Calculated properties

r2SCAN+rVV10 gives the reaction H2S(g) → SH* + H* (dissociative adsorption) at the two atoms of one dimer (bare Si and bare Si) on clean Si(001)-(2×1) surface (2.36 nm² cell) (remark: this method missed its lab check on barriers) a surface reaction barrier from the adsorbed reactant, E_act of 0.20 eV, a relative energy of the transition state (zero = separated reactants) of -0.81 eV and a reverse reaction barrier of 1.85 eV.

RPBE//r2SCAN+rVV10 predicts that the etch step (*N)2(*NH)Si(OH) + HCOOH(g) → (*N)(*NH)Si(OCHO)(OH) + *NH (HCOOH breaking the Si-N back bond (to *N)) on β-Si3N4(0001) with 6.0 NH2 and 6.0 NH per nm² (1.50 nm² cell) (remark: r2SCAN+rVV10 missed its lab check on barriers; a higher saddle may lie on the way) has an E(TS) − E(adsorbed reactants) of 2.10 eV, a transition state energy ETS referenced to the free reactants of 1.97 eV, a reverse activation energy from an intermediate of 0.22 eV and an effective barrier (largest energy rise from an earlier to a later state along the pathway) of 2.29 eV.

rev-vdW-DF2//r2SCAN+rVV10 gives the reaction O-H* + Mo(NtBu)2(NMe2)2 → O-Mo(NtBu)(NHtBu)(NMe2)2* (addition across a double bond) on OH-terminated α-cristobalite SiO2(101), 4.9 single SiOH/nm² (1.63 nm² cell) (remark: not checked against measurements) a surface reaction barrier from the adsorbed reactant, E_act of 0.36 eV, a relative energy of the transition state (zero = separated reactants) of -0.69 eV, a reverse reaction barrier of 0.51 eV and an overall reaction barrier, maximum energy rise from any state to a subsequent state of 0.36 eV.

rev-vdW-DF2//r2SCAN+rVV10 gives the reaction butanal → butanal* (bound by its C and its O) on amorphous Al2O3 film surface with an areal OH density of 7.2/nm² (1.11 nm² cell) (remark: r2SCAN+rVV10 missed its lab check on barriers; includes a surface proton's move; one patch of a glass that a learned potential made; the slab has a lower form) an ETS − EIS, with the adsorbed state as initial state (IS) of 0.53 eV.

RPBE//r2SCAN+rVV10 gives the reaction ZnEt2 → ZnC2H5* + C2H5* (ZnEt2 = diethylzinc) on pristine Mo(110) (1.12 nm² cell) (remark: r2SCAN+rVV10 missed its lab check on barriers; from a constrained structure, not a true saddle) an ETS − EIS, with the adsorbed state as initial state (IS) of 0.90 eV and a ΔETS (vs. separated reactants) of 0.52 eV.

RPBE//r2SCAN+rVV10 gives the reaction C(CH3)3* → H* + CH2C(CH3)2(g) (β-hydride elimination; the group's β H atom goes to a surface Ge atom that is two bonds from its site) at the two atoms of one dimer (Ge-C(CH3)3 and Ge-H) on otherwise clean Si(001)-(2×1) with a Ge top layer (2.36 nm² cell) (remark: not checked against measurements; a spin crossing wasn't calculated; a state with two lone dangling bonds may have a lower, spin-polarized form) an Ea of 1.87 eV, a barrier for the back reaction of the adsorbed products of 0.98 eV and an effective energy barrier including the desorption step (largest climb from any state to any later state) of 1.87 eV.

RPBE//r2SCAN+rVV10 predicts that the etch step *Zn + *SH + HBr(g) → *Zn-Br + H2S(g) (HBr turning SH into H2S) on zinc-blende ZnS(110), with one H2S for each top Zn, a third of them split into SH and H (1.22 nm² cell) (remark: not checked against measurements; a barrierless path may exist; the reference surface relaxed to a lower form; the saddle covers only part of the step) has an activation barrier from an intermediate of 0.43 eV and an apparent activation barrier relative to the separated reactants of 0.44 eV.

HSE06-D3(BJ)//r2SCAN+rVV10 gives the reaction Br* + H* → HBr(g) (recombinative desorption) at the two atoms of one dimer (Ge-Br and Ge-H) on (001)-(2×1) surface of Ge, clean away from the reaction site (2.56 nm² cell) (remark: r2SCAN+rVV10 missed its lab check on barriers; no saddle was found) an Ea of 2.10 eV.

optB88-vdW//r2SCAN+rVV10 predicts that the reaction C4H12NOSi* + H2 → C4H13NOSi + H* at a full inhibitor layer of bis(dimethylamino)dimethylsilane (bound by SiMe2(NMe2)2 + H* → SiC4H12N* + C2H7N; 1.4 per nm²) on Cu2O(100) with 5.6 bridging OH per nm² (a model of copper's native oxide) (1.43 nm² cell) (remark: r2SCAN+rVV10 missed its lab check on layers' densities and losses) has an ETS − EIS, with the adsorbed state as initial state (IS) of 0.99 eV, a ΔETS (vs. separated reactants) of 0.94 eV, a reaction energy from the separated reactants to the adsorbed products of 0.81 eV, an E(separated products) − E(separated reactants) of 1.11 eV and a by-product desorption energy of 0.30 eV.

r2SCAN+rVV10 gives the reaction C4H12NSi* + H2 → C4H13NSi + H* at a full inhibitor layer of bis(dimethylamino)dimethylsilane (bound by SiMe2(NMe2)2 + H* → SiC4H12N* + C2H7N; 3.1 per nm²) on amorphous Ta2O5 with 4.7 OH per nm² (1.27 nm² cell) (remark: this method missed its lab check on layers' densities and losses; from a constrained structure, not a true saddle; one patch of a glass that a learned potential made; the slab has a lower form) an ETS − EIS, with the adsorbed state as initial state (IS) of 2.46 eV and a ΔETS (vs. separated reactants) of 2.43 eV.

rev-vdW-DF2//r2SCAN+rVV10 predicts that the reaction H2O(g) → OH* + H* (dissociative adsorption; OH goes to the Si atom and H to the C atom) at two bonded surface atoms (bare Si and bare C) on otherwise H-covered 4H-SiC(11-20) (1.07 nm² cell) (remark: r2SCAN+rVV10 missed its lab check on barriers) has a surface reaction barrier from the adsorbed reactant, E_act of 0.09 eV, a relative energy of the transition state (zero = separated reactants) of -0.80 eV and a reverse reaction barrier of 2.93 eV.

rev-vdW-DF2//r2SCAN+rVV10 gives the reaction CHO2* → CHO* + O* at a full inhibitor layer of HCOOH (bound by HCOOH → CHO2* + ½ H2; 7.6 per nm²) on pristine Ru(0001) (1.57 nm² cell) (remark: r2SCAN+rVV10 missed its lab check on layers' densities and losses; a higher saddle may lie on the way) an Ea of 1.92 eV.

r2SCAN on r2SCAN+rVV10 geometries gives the reaction Si-H + H2 → Si-H + H2 of one molecule with one Si-H bond in a-Si:H with 10 at.% H (H12Si108 model) (at one 1.49 Å bond picked for a low transition state, with the attacked Si bonded to 2 H and 2 Si, and the leaving H to 1 Si) (remark: barely checked against measurements; a learned potential made the glass; other bonds change too; probably about 0.2 eV too low, to judge by coupled cluster on molecules; the highest of 2 saddles; a higher saddle may lie on the way) an energy barrier relative to the most stable pre-reaction complex at the bond of 2.04 eV.

optB88-vdW//r2SCAN+rVV10 predicts that the reaction C6H9* + H2O → hexyne + OH* at a full inhibitor layer of 3-hexyne (bound by hexyne → C6H9* + ½ H2; 2.8 per nm²) on clean (100)-oriented TiN surface (1.78 nm² cell) (remark: r2SCAN+rVV10 missed its lab check on layers' densities and losses) has an ETS − EIS, with the adsorbed state as initial state (IS) of 0.55 eV, a ΔETS (vs. separated reactants) of -0.49 eV, a reaction energy from the separated reactants to the adsorbed products of -1.41 eV, an E(separated products) − E(separated reactants) of -0.10 eV and a by-product desorption energy of 1.31 eV.

PBE0-D3(BJ) on r2SCAN+rVV10 geometries gives the reaction Si-C + H2 → Si-H + H-C of one molecule with one Si-C bond in hydrogenated amorphous silicon carbide (SiC:H) with 42% H (modelled as Si40C44H60) (at the bond with the lowest transition state found) (remark: barely checked against measurements; the glass is a bond-switching model; probably about 0.2 eV too low, to judge by coupled cluster on molecules) an energy barrier relative to the most stable pre-reaction complex at the bond of 1.20 eV.

RPBE//r2SCAN+rVV10 gives the reaction Mo(NtBu)2(NMe2)2 → C12H29MoN4* + H* (by C-H scission; Mo(NtBu)2(NMe2)2 = bis(tert-butylimido)bis(dimethylamido)molybdenum) on pristine Cu(111) (1.48 nm² cell) (remark: r2SCAN+rVV10 missed its lab check on barriers) an ETS − EIS, with the adsorbed state as initial state (IS) of 0.98 eV and a ΔETS (vs. separated reactants) of 2.92 eV.

HSE06-D3(BJ)//r2SCAN+rVV10 gives the reaction C4H9S* + H2 → BuSH + H* at a full inhibitor layer of butanethiol (bound by BuSH + OH* → C4H9S* + H2O; 3.0 per nm²) on hydroxylated monoclinic ZrO2(-111) with 4.5 bridging OH nm⁻² (1.33 nm² cell) (remark: r2SCAN+rVV10 missed its lab check on layers' densities and losses; a higher saddle may lie on the way; the reference surface relaxed to a lower form; the surface rearranged as it relaxed) an ETS − EIS, with the adsorbed state as initial state (IS) of 0.85 eV and a ΔETS (vs. separated reactants) of 0.74 eV.

HSE06-D3(BJ)//r2SCAN+rVV10 gives the reaction MoF5* + H2 → MoHF4* + HF on AlN(0001) with every outermost Al atom capped by NH2 or NH3 in a 3:1 ratio, after MoF6 reacts at N-H* to give N-MoF5* and HF (1.00 nm² cell) (remark: not checked against measurements; a lower path may exist; the polar slab has an unscreened field; the precursor's own reaction is doubtful; the reference surface relaxed to a lower form) an ETS − EIS, with the adsorbed state as initial state (IS) of 1.38 eV and a ΔETS (vs. separated reactants) of 1.27 eV.

optB88-vdW//r2SCAN+rVV10 gives the reaction C3H9Si* + H2O → C3H10OSi + H* at a full inhibitor layer of methoxytrimethylsilane (bound by SiMe3(OMe) + H* → SiC3H9* + CH4O; 2.5 per nm²) on amorphous HfO2 film surface with an areal OH density of 6.7/nm² (1.19 nm² cell) (remark: r2SCAN+rVV10 missed its lab check on layers' densities and losses; one patch of a glass that a learned potential made) an ETS − EIS, with the adsorbed state as initial state (IS) of 2.12 eV, a ΔETS (vs. separated reactants) of 1.17 eV, a reaction energy from the separated reactants to the adsorbed products of -0.27 eV, an E(separated products) − E(separated reactants) of 0.55 eV and a by-product desorption energy of 0.82 eV.

r2SCAN on r2SCAN+rVV10 geometries gives the reaction Si-O + HF → Si-F + H-O of one molecule with one Si-O bond in Al2SiO5 (amorphous) (mean over 2 typical bonds) (remark: barely checked against measurements; a learned potential made the glass; probably about 0.2 eV too low, to judge by coupled cluster on molecules; the search is unsure in glasses with a metal; the molecule may have easier ways to react; includes the molecule's move from another atom, where it may react more easily) an energy barrier relative to the most stable pre-reaction complex at the bond of 1.36 eV.

rev-vdW-DF2//r2SCAN+rVV10 gives the reaction C4H12NSi* + H2O → C4H13NOSi + H* at a full inhibitor layer of bis(dimethylamino)dimethylsilane (bound by SiMe2(NMe2)2 + H* → SiC4H12N* + C2H7N; 2.0 per nm²) on amorphous TiO2 with 4.1 OH per nm² (1.46 nm² cell) (remark: r2SCAN+rVV10 missed its lab check on layers' densities and losses; one patch of a glass that a learned potential made) an ETS − EIS, with the adsorbed state as initial state (IS) of 1.06 eV, a ΔETS (vs. separated reactants) of 0.45 eV, a reaction energy from the separated reactants to the adsorbed products of -0.28 eV, an E(separated products) − E(separated reactants) of 0.96 eV and a by-product desorption energy of 1.24 eV.